Calculated properties

Formula, System, Method, Remark, Result
reaction Rh(hfac)(CO)2* → Rh(CO)2* + hfac* on Rh(111) precovered with 7.6 O per nm², "1.57 nm² cell, hfac: hexafluoroacetylacetonate", optB88-vdW//rev-vdW-DF2, "the same calculation in rev-vdW-DF2 missed its lab check on clean surfaces' barriers; the layer has a lower arrangement that the search missed; the barrier may be too high, as the path starts above the reactants' lowest state; the layer rearranges into a higher form than its reference, and a lower one may exist; the search may have missed a lower arrangement of the layer", "transition-state level on the energy profile, with the gas-phase reactant as zero 0.57 eV; transition-state destabilization relative to the clean surface, both energies referenced to the gas (positive = less stable) 3.08 eV"
elementary step MoOCl4* → MoCl4* + O* on CO-covered Mo(321) with 7.2 preadsorbed CO per nm², in-plane cell area 1.11 nm², r2SCAN+rVV10//rev-vdW-DF2, "the same calculation in rev-vdW-DF2 missed its lab check on clean surfaces' barriers; the saddle has no imaginary mode on a rigid slab; the layer rearranges into a higher form than its reference, and a lower one may exist; any barrier to entering the layer is left out; further bonds break past the saddle", "transition-state level on the energy profile, with the gas-phase reactant as zero -4.64 eV"
dissociation step *Co(CO)3(NO) → *Co(CO)3 + *NO on the (110) facet of CoSi2 terminated by both Co and Si, -, rev-vdW-DF2, this method missed its lab check; the saddle has no imaginary mode on a rigid slab; it probably has a faster way to split, "transition-state level on the energy profile, with the gas-phase reactant as zero -2.38 eV"
reaction Sc(Me-amd)Cp2* → Sc(CH3NC(CH3)NCH2)Cp2* + H* on Al/Sc-terminated Al3Sc(111) precovered with 2.5 CH3CH(CH2)CH3 per nm², "2.03 nm² cell, Me-amd: N,N'-dimethylacetamidinate", r2SCAN+rVV10//rev-vdW-DF2, the same calculation in rev-vdW-DF2 missed its lab check on clean surfaces' barriers; any barrier to entering the layer is left out, "transition-state level on the energy profile, with the gas-phase reactant as zero 0.06 eV"
reaction Ni(CH2CHCH2)(Cp)* → Ni(Cp)* + CH2CHCH2* on Al/Ni-terminated NiAl(110) precovered with 4.3 C2H5 per nm², in-plane cell area 0.94 nm², RPBE//rev-vdW-DF2, "the layer rearranges into a higher form than its reference, and a lower one may exist; DFT didn't follow the whole path", "transition-state level on the energy profile, with the gas-phase reactant as zero 4.05 eV"
reaction Ir(EtCp)(cod)* → Ir(cod)* + (EtCp)* on Ir(211) precovered with 1.1 (EtCp) per nm², "1.82 nm² cell, cod: 1,5-cyclooctadiene", RPBE//rev-vdW-DF2, "the barrier may be far too high, as the path may not begin at the reactant's lowest pose; the layer rearranges into a higher form than its reference, and a lower one may exist; the search may have missed a lower arrangement of the layer; the path may rise further; any barrier to entering the layer is left out; only an estimate, as no saddle converged", "transition-state level on the energy profile, with the gas-phase reactant as zero 1.65 eV"
the reaction SiH4* → SiH3* + H* on Ru(0001) precovered with 11.8 F per nm², 1.02 nm² cell, optB88-vdW//rev-vdW-DF2, "the same calculation in rev-vdW-DF2 missed its lab check on clean surfaces' barriers; the barrier may be too high, as the path starts above the reactants' lowest state; the layer rearranges into a higher form than its reference, and a lower one may exist; a lower path, on which other bonds change too, may exist; the barrier may be too low, as DFT didn't follow the whole path; any barrier to entering the layer is left out", "transition-state level on the energy profile, with the gas-phase reactant as zero 0.06 eV"
the reaction SiCl4* → SiCl3* + Cl* on Si-terminated NbSi2(10-12) precovered with 16.9 Nb per nm², 1.53 nm² cell, optB88-vdW//rev-vdW-DF2, "the same calculation in rev-vdW-DF2 missed its lab check on clean surfaces' barriers; the surface itself rearranges; the layer rearranges into a lower form than its reference; the layer is metastable; only an estimate, as no saddle converged; a reactant or product has no intact minimum", "transition-state level on the energy profile, with the gas-phase reactant as zero -0.92 eV; transition-state destabilization relative to the clean surface, both energies referenced to the gas (positive = less stable) -0.90 eV"
elementary reaction SiH3CH3* → SiH2CH3* + H* on the Si-terminated (111) surface of C54-phase TiSi2 at a preadsorbed Cl coverage of 10.3 nm⁻², in-plane cell area 1.36 nm², rev-vdW-DF2, "this method missed its lab check on clean surfaces' barriers; the layer has a lower arrangement that the search missed; the barrier may be too high, as the path starts above the reactants' lowest state; the surface itself rearranges; counts from the reactant's rearranged layer; the top may be too high, as its layer is in a higher form than the reactant's; may include a further rebuilding of the surface", "transition-state level on the energy profile, with the gas-phase reactant as zero 1.24 eV"
"TiI4* dissociation to TiI3* + I* over Al-precovered, Al-terminated Al3Ti(110) (17.1 adatoms/nm²)", in-plane cell area 1.4 nm², rev-vdW-DF2, this method missed its lab check on clean surfaces' barriers; the saddle has no imaginary mode on a rigid slab, "transition-state level on the energy profile, with the gas-phase reactant as zero -1.74 eV; transition-state destabilization relative to the clean surface, both energies referenced to the gas (positive = less stable) 0.61 eV"
"dissociation Rh(CH2CHCH2)(CO)2* → Rh(CH2CHCH2)(CO)* + CO* on the Si-terminated RhSi(011) surface (MnP structure, axis setting b < a < c) precovered with 12.6 Si atoms per nm²", in-plane cell area 1.58 nm², rev-vdW-DF2, "this method missed its lab check on clean surfaces' barriers; the barrier may be too high, as the path starts above the reactants' lowest state; the search may have missed a lower arrangement of the layer", "transition-state level on the energy profile, with the gas-phase reactant as zero -1.00 eV"
Cu(hfac)(cod)(ads) → Cu(cyclo[CCH2CH2CHCHCH2CH2CH])(hfac)(ads) + H(ads) on Al-terminated θ-CuAl2(001) bearing 3.8 C2H5 per square nanometre, "1.83 nm² cell, cod: 1,5-cyclooctadiene, hfac: hexafluoroacetylacetonate", rev-vdW-DF2, "this method missed its lab check on clean surfaces' barriers; the barrier may be too high, as the path starts above the reactants' lowest state; the surface itself rearranges; the layer rearranges into a higher form than its reference, and a lower one may exist", "transition-state level on the energy profile, with the gas-phase reactant as zero -0.98 eV"
Co(CO)3(NO)* dissociation to Co(CO)2(NO)* and CO* on Co–Si-terminated CoSi(100) with an adlayer of 20.5 Co atoms nm⁻², in-plane cell area 1.17 nm², r2SCAN+rVV10//rev-vdW-DF2, the same calculation in rev-vdW-DF2 missed its lab check on clean surfaces' barriers; the energy of spin polarization is rev-vdW-DF2's; the slab's lower magnetic state isn't used; the top lies below the separated reactants or products, "transition-state level on the energy profile, with the gas-phase reactant as zero -4.80 eV"
reaction RuF5* → RuF4* + F* on Al-terminated RuAl(100) precovered with 11.2 F per nm², in-plane cell area 1.07 nm², rev-vdW-DF2, "this method missed its lab check on clean surfaces' barriers; the surface itself rearranges; the layer rearranges into a higher form than its reference, and a lower one may exist; any barrier to entering the layer is left out", "transition-state level on the energy profile, with the gas-phase reactant as zero -4.43 eV"
reaction NiCp(NO)* → Ni(NO)* + (Cp)* on Ni-terminated δ-Ni2Si(100) (axes b < a < c) precovered with 2.9 N(CH3)2 per nm², in-plane cell area 1.05 nm², optB88-vdW//rev-vdW-DF2, "the same calculation in rev-vdW-DF2 missed its lab check on clean surfaces' barriers; the barrier may be too high, as the path starts above the reactants' lowest state; the layer rearranges into a higher form than its reference, and a lower one may exist; a lower path, on which other bonds change too, may exist", "transition-state level on the energy profile, with the gas-phase reactant as zero -0.76 eV; transition-state destabilization relative to the clean surface, both energies referenced to the gas (positive = less stable) 1.05 eV"
reaction Si3H8* → SiH3SiH2* + SiH3* on Si-terminated TaSi2(10-12) whose surface already holds 7.9 CH3 per nm², in-plane cell area 1.53 nm², r2SCAN+rVV10//rev-vdW-DF2, "the same calculation in rev-vdW-DF2 missed its lab check on clean surfaces' barriers; the layer has a lower arrangement that the search missed; the surface itself rearranges; counts from the reactant's rearranged layer; the top may be too high, as its layer is in a higher form than the reactant's; any barrier to entering the layer is left out; further bonds break past the saddle", "transition-state level on the energy profile, with the gas-phase reactant as zero 0.71 eV"